Within DFT (PBEsol), rhombohedral CrNaO2 (space group R-3m) (at 10 GPa) is found to have a magnetic moment of 0.74 μB/atom. InGaAsSb (space group R3m) (+2.4% biaxial strain in the (0001) plane) was studied in PBE+D3(BJ), where its theoretical band gap equals 0.00 eV. Within PBE+U, monoclinic Rb4Fe2O5 (space group C2/c) is found to have a largest spin moment on one atom of 4.110 μB. cubic diamond (carbon) (+2.4% biaxial strain in the (001) plane) was studied in vdW-DF-cx, where its energy relative to the unstrained cell equals 21.42 meV/atom and its mean in-plane stress, positive in tension equals 25.27 GPa. trigonal Ti2VSnSe8 (space group P-3m1) (-1.2% biaxial strain in the (0001) plane) was studied in DFT-LDA, where its magnetic moment equals 0.08 μB/atom. Within PBE+D3(BJ), MgCdZnO3 (space group P3m1) (+2% biaxial strain in the (11-20) plane) is found to have an electron effective mass of 0.20 m_e. Within DFT (PBEsol), orthorhombic InGaAlSb3 (space group Imm2) (+3% shear strain between [010] and [100]) is found to have a lowest optical phonon at the zone centre (negative if imaginary) of 41.21 cm⁻¹. Within r2SCAN meta-GGA, Ga4Se3S (space group P3m1) is found to have a theoretical band gap of 1.45 eV. WMo3S8 (space group Imm2) (+1.5% uniaxial strain along [100]) was studied in PBE+D3(BJ), where its lattice constant a equals 3.197 Å, its lattice constant b equals 24.12 Å, its lattice constant c equals 5.437 Å, its density equals 5.769 g/cm³, its mean distance to the nearest neighbour equals 2.397 Å and its shortest distance from S to its first shell of neighbours equals 2.395 Å. CuPt-ordered GaAlAs2 (space group R3m) (-2.25% uniaxial strain along [0001], other dimensions held) was studied in SevenNet-l3i5 (machine-learned potential), where its energy relative to the unstrained cell equals 4.289 meV/atom and its uniaxial stress, positive in tension equals -2.604 GPa. Within DFT (PBEsol), tetragonal Sr2HfSnO6 (space group I4/m) (-1.5% biaxial strain in the (001) plane) is found to have a strain normal to the (001) plane of 0.954 %. Within DFT (PBEsol), tetragonal PbHgS2 (space group P-4m2) (remark: without LO-TO splitting) is found to have a highest zone-center phonon of 252 cm-1.